Simulation summary

We ran MS0 on tetragonal ordered Mg$_{0.5}$Cd$_{0.5}$S (space group P-4m2, no. 115) and found that its orientationally averaged effective hole mass (harmonic average) is 0.641 mₑ.
When hexagonal Hf$_{5}$Sb$_{4}$ (space group P6$_{3}$/mcm, no. 193) is calculated with PBEsol, the atomic volume is 21 A^3/atom.
When monoclinic AgNiF$_{4}$ (space group P2$_{1}$/c, no. 14) (↑↓↑↓ spin order) is calculated with PBEsol, the magnetization M is 0.0 μB per atom.
We ran r2SCAN on hexagonal LuCo$_{5}$ (space group P6/mmm, no. 191) and found that its formation enthalpy is -0.1 eV per atom.